Calculated properties

* CuIn3 (space group P21/m), (010) surface, 3.9 Å film: HSEsol (remark: doubtful: it includes the strain energy of another functional's geometry) surface energy σ 0.97 J/m^2
* NbRhAl2 (space group P4/mmm), (110) surface, 10.4 Å film: r²SCAN surface energy σ 2.05 J/m^2
* Sn4ZnRh2(10-11) slab (space group R-3m, #166), 3.7 Å thin film: GGA-PBEsol surface energy σ 0.91 J/m^2
* VZnO3(100) slab (space group Pnma, #62), 7.7 Å thin film: r²SCAN+D3(BJ) surface energy σ 1.24 J/m^2
* Co2La(11-20) slab (space group P6/mmm, #191), 5.8 Å thin film: PBEsol+SOC surface energy σ 1.71 J/m^2
* AlCoTi2(11-20) slab (space group R3m, #160), 7.1 Å thin film: GGA-PBEsol surface energy σ 1.82 J/m^2
* Mo5WNb6(001) slab (space group Immm, #71), 20.3 Å thin film: r²SCAN surface energy σ 2.71 J/m^2
* BiSc2S(11-20) slab (space group R-3m, #166), 3.8 Å thin film: MACE-MPA-0 (machine-learned potential) surface energy σ 0.66 J/m^2
* Pd2Co3Fe(11-20) slab (space group P-3m1, #164), 7.8 Å thin film: HSE (remark: doubtful: it includes the strain energy of another functional's geometry) surface energy σ 1.57 J/m^2
* Rh6Hf2C(111) slab (space group Fm-3m, #225), 4.6 Å thin film: HSE12 (remark: doubtful: it includes the strain energy of another functional's geometry) surface energy σ 2.48 J/m^2
* Zn2Cd3S2Te3(100) slab (space group Imm2, #44), 6.4 Å thin film: PET-OMAD-S (machine-learned potential) surface energy σ 0.33 J/m^2
* Sc4GaC2Bi(11-20) slab (space group P-6m2, #187), 8.4 Å thin film: GGA-PBEsol surface energy σ 1.39 J/m^2
* WRuO5(100) slab (space group Pmma, #51), 5.8 Å thin film: HSE03 (remark: doubtful: it includes the strain energy of another functional's geometry) surface energy σ 1.10 J/m^2
* Ag2Pd5Sc(100) slab (space group I4/mmm, #139), 8.0 Å thin film: r²SCAN+D3(BJ) surface energy σ 1.97 J/m^2
* BaCu4P2 (space group C2/m), (110) surface, 11.4 Å film: HSE (remark: doubtful: it includes the strain energy of another functional's geometry) surface energy σ 0.78 J/m^2
* AlZn2BaGe(100) slab (space group I4mm, #107), 8.9 Å thin film: MACE-MPA-0 (machine-learned potential) surface energy σ 0.68 J/m^2